{"formula": "Si substituting for Mo at the coincidence interface of tetragonal MoSi2(110) with O-terminated α-quartz SiO2(0001)", "case": "interface area per antisite atom 1.59 nm², commensurate at 9:7 surface cells, 19° twist, SiO2 strains 4.4% / 4%", "xc": "RPBE", "remark": "the same calculation in r2SCAN missed its lab check; an idealized interface, with no sites tried inside the SiO2; the partner has distorted; the conductor would break within itself first; the fracture surfaces are metastable; the bare oxygen-rich face may have a lower form", "ΔW_sep per antisite (Rice–Wang), antisite on the MoSi2 fracture surface, negative if embrittling [eV]": -0.67}
{"formula": "platinum in place of an tungsten atom in amorphous W36Si14N50", "case": "averaged over sites", "xc": "RPBE on r²SCAN geometries", "remark": "not checked against measurements; a learned potential made the glass; other atoms move most in some hops; some hops don't start from their lowest state; only 2 sites gave a value; sites were chosen for an easy hop of the host's atom", "jump barrier into an adjacent tungsten vacancy [eV]": 0.89}
{"formula": "reaction Rh(EtCp)(chd)* + O* → Rh(cyclo[CH2CHCHCHCHCH])(EtCp)* + OH* on Rh(211) precovered with 7.9 O per nm²", "case": "1.78 nm² cell, chd: 1,3-cyclohexadiene", "xc": "rev-vdW-DF2", "remark": "the surface itself rearranges; the layer rearranges into a higher form than its reference, and a lower one may exist; the barrier may be too low, as DFT didn't follow the whole path", "carbon-hydrogen distance in the activated complex (bond being broken) [Å]": 1.35, "forming H-O bond distance at the TS [Å]": 1.40, "ν_imag of the transition state (magnitude, slab frozen) [cm^-1]": 1366, "total net Bader charge of the adsorbed species in the TS geometry [e]": 0.11, "ZPE difference between transition state and initial state [eV]": -0.12}
{"formula": "hydroxylated (101) face of α-cristobalite SiO2 with 4.9 OH nm⁻² present as single silanols", "case": "band of the C-H stretch of CH bonded to two C and Ru (4 modes per cell) at the reacting site before the step O-Ru(EtCp)* + N2H4 → O-Ru(NHNH2)* + EtCpH (earlier: Ru(EtCp)(dmpd) binds at O-H and loses dmpd as Hdmpd; dmpd = 2,4-dimethylpentadienyl), 1.6 nm² per periodic cell", "xc": "r²SCAN+rVV10", "remark": "such values missed their lab check in r2SCAN+rVV10", "intensity-weighted mean harmonic frequency [cm^-1]": 3208, "Morse-corrected vibrational frequency [cm^-1]": 3080, "harmonic freq. (deuterated, H → D) [cm^-1]": 2377}
{"formula": "Ir(111), with a quarter layer of O in fcc hollows (2×2)", "case": "band of the bend of IrH bonded to 9 Ir (the higher in wavenumber of 2 such; one mode per cell) at the reacting site after the step Pt(MeCp)Me3 → C9H15Pt* + H* (Pt(MeCp)Me3 dissociates at a C-H bond of the ring's methyl), 1.0 nm² cell", "xc": "GGA-PBEsol", "remark": "not checked against measurements; the product may have lower forms", "IR intensity per cell with the field normal to the surface [km/mol]": 0.1}
{"formula": "hexagonal La2O3", "sg": "#164", "case": "copper substitutional on lanthanum (CuLa), N↑ − N↓ equivalent to 2 μB at q = +2 and 1 μB at q = +1", "xc": "r2SCAN meta-GGA", "remark": "it has rearranged away from the named sites; the same atoms are lower as another defect; one charge would lose its carrier to a band; such energies were too low in their lab check", "vertical luminescence energy for conduction-band electron capture, initial defect charge +2 [eV]": 3.80}
{"formula": "AlN", "case": "scandium substitutional on aluminum complexed with a nitrogen self-interstitial (Sc_Al–N_i), charge +2, spin 1/2, about Cs symmetry, nucleus: N with 1 N at 1.18 Å, 1 Al at 1.93 Å and 1 Sc at 2.34 Å, part of the defect and with the most spin, mean of 2 alike", "xc": "HSE06 hybrid DFT", "isotropic hyperfine parameter A_iso of ¹⁴N [MHz]": 15.4, "¹⁴N anisotropic hyperfine constant b (A∥ = a + 2b) [MHz]": 23.2, "¹⁴N nuclear quadrupole coupling constant [MHz]": 5.00, "asymmetry of the EFG tensor": 0.15, "N↑ − N↓ in the atom's Voronoi cell [electrons]": 0.399, "l = 0 projected spin population in the atom's PAW sphere [electrons]": 0.009}
{"formula": "amorphous In-Ga oxide (In:Ga = 1:5)", "case": "O atom (bonded to 2 In and 1 Ga; 3.61 Å from the defect) at interstitial H (charge +1; as a hydroxyl; nearest metals Ga at 2.3 Å, Ga at 2.5 Å, Ga at 2.6 Å, Ga at 3.0 Å and Ga at 3.2 Å)", "xc": "r2SCAN meta-GGA", "remark": "such values missed their lab check; a learned potential made the glass; the sign means little, as η is near 1", "oxygen-17 quadrupolar coupling C_Q [MHz]": 4.99, "asymmetry η_Q of the quadrupole coupling tensor": 0.98}
{"formula": "gaseous SiFBr2", "case": "name: dibromofluorosilyl radical", "xc": "G0W0@ωB97X-D3(BJ)//ωB97X-D3(BJ)", "remark": "not checked against measurements", "E_B of occupied level 1 (numbered from the HOMO, degenerate levels grouped) [eV]": 9.4, "E_B of occupied level 2 (numbered from the HOMO, degenerate levels grouped) [eV]": 11.2, "E_B of occupied level 3 (numbered from the HOMO, degenerate levels grouped) [eV]": 11.5, "E_B of occupied level 4 (numbered from the HOMO, degenerate levels grouped) [eV]": 12.0, "E_B of occupied level 5 (numbered from the HOMO, degenerate levels grouped) [eV]": 12.5, "E_B of occupied level 6 (numbered from the HOMO, degenerate levels grouped) [eV]": 13.1}
{"formula": "a shorted capacitor of wurtzite Al0.67Sc0.33N (0001) between Pt(111) electrodes", "case": "8 cation planes thick, ordered alloy with zigzag chains of the rarer cation, fcc Pt strained to fit the film, single domain, with In in place of all the outermost cations at its top interface, polarized toward the top interface, planes counted from the interface that the polarization points away from", "xc": "r²SCAN+rVV10", "remark": "not checked against measurements", "out-of-plane polar cation–anion displacement in cation layer 7 [Å]": 0.54, "out-of-plane polar cation–anion displacement in cation layer 8 [Å]": 0.91}
{"formula": "C_i in a supercell of amorphous HfO2 between TiN(001) electrode slabs", "case": "interface 1, outermost electrode plane, sheet density 8.6×10¹³ cm⁻²", "xc": "r2SCAN meta-GGA", "remark": "one site in one model", "minimum bond length at the C atom (C–N bond) [Å]": 1.340, "net atomic charge of C from Bader analysis [e]": -0.71}
{"formula": "supported Nb_6 cluster on bare θ-TaN(0001), Ta-terminated", "case": "unreacted with the surface", "xc": "GGA-PBEsol", "remark": "the same calculation in r2SCAN+rVV10 missed its lab check; a larger cell may hold a lower, longer shape", "ΔE(upright or heaped − flat-lying) [eV]": 0.35}